KNaIn2I4 in P2/m, neutral Ar interstitial, 32-atom cell by HSE => largest shift of a host atom 2.798 Å
TlCrF6 in R-3, neutral F vacancy, 32-atom cell by r²SCAN => largest shift of a host atom 0.454 Å
ZrTiGe2O8 in P2, neutral O vacancy (next to 1 Ge and 1 Ti), 24-atom cell by r²SCAN => largest shift of a host atom 0.281 Å
tantalum titanium carbide (TaTi₃C₄) in Pm3̄m, neutral C self-interstitial, 32-site supercell by r²SCAN => largest shift of a host atom 0.451 Å
Ru2CoNi2Al5 in P4/mmm, neutral Al-on-Ni antisite, 40-atom cell by r²SCAN => largest shift of a host atom 0.118 Å
LaMnSbO6 in P312, neutral Sb interstitial, 27-atom cell by GGA-PBEsol => largest shift of a host atom 2.131 Å
Zr3Pd4P4 in Immm, neutral P interstitial, 33-atom cell by r²SCAN => largest shift of a host atom 1.242 Å
Mg-Zn-Ga compound Mg₆ZnGa in C2/m, neutral interstitial C, 32-site supercell by r²SCAN => largest shift of a host atom 0.162 Å
zirconium titanium molybdenum carbide (Zr₃TiMoC₅) in Cm, neutral interstitial O, 30-site supercell by GGA-PBEsol => largest shift of a host atom 0.301 Å
PbSi₂C₃ in P3m1, neutral C vacancy (site 3 of 6), 36-site supercell by r²SCAN => largest shift of a host atom 0.167 Å
CaH₂O₂ in P3̄m1, neutral Ca self-interstitial, 70-site supercell by r²SCAN => largest shift of a host atom 1.706 Å
GaBAs₂ in I4̄2d, neutral Ga self-interstitial, 64-site supercell by r²SCAN => largest shift of a host atom 2.201 Å
CdHg5Se2Te4 in Cm, neutral Se interstitial, 36-atom cell by GGA-PBEsol => largest shift of a host atom 1.263 Å
cesium vanadium selenide (CsVSe₃) in C222₁, neutral vanadium self-interstitial, 40-site supercell by r²SCAN => largest shift of a host atom 1.034 Å
RbTlC₂O₆ in R3̄, neutral Tl self-interstitial, 30-site supercell by HSE => largest shift of a host atom 0.697 Å
ordered Si₀.₅Ge₀.₅ in P1, neutral Si vacancy (site 1 of 7), 28-site supercell by r²SCAN => largest shift of a host atom 1.907 Å